{"formula": "fluorinated rutile SnO2(110) surface with F coverage of 9.3 nm⁻²", "case": "reaction Sn* + 4 F* + 4 SiCl4(g) → Sn vacancy + SnCl4(g) + 4 SiFCl3(g) at a top Sn atom (originally bonded to 5 O and 1 F), surface unit cell of 1.29 nm²", "xc": "r²SCAN+rVV10", "remark": "this method missed its lab check on which materials etch; sensitive to the slab's thickness; the last uptake includes an O atom's return to its site", "net reaction energy per atom removed [eV]": 2.32}
{"formula": "Al2O3(s)", "sg": "R-3c", "case": "etch reaction 1/2 Al2O3(s) + 3 HCl(g) + 2 PMe3(g) → AlCl3(PMe3)2(g) + 1.5 H2O(g)", "xc": "ωB97M-V//r²SCAN+rVV10", "remark": "only r2SCAN+rVV10 has a lab check's verdict", "net reaction energy per atom removed [eV]": -0.75}
{"formula": "clean In2O3(111) surface of the bixbyite phase", "case": "reaction In* + 3 HCl(g) + 2 NMe3(g) → In vacancy holding 3 H + InCl3(NMe3)2(g) at a top In atom (originally bonded to 5 O), surface unit cell of 1.78 nm²", "xc": "ωB97M-V//r²SCAN+rVV10", "remark": "not checked against measurements", "net reaction energy per atom removed [eV]": -4.05}
{"formula": "a-ZrF4", "case": "reaction Zr* + 4 F* + 3 Al(CH3)3(g) → Zr vacancy + ZrF(CH3)3(g) + 3 AlF(CH3)2(g) at a top Zr atom (originally bonded to 6 F), surface unit cell of 1.39 nm²", "xc": "r²SCAN+rVV10", "remark": "this method missed its lab check on which materials etch; one site of one small amorphous model", "net reaction energy per atom removed [eV]": 3.90}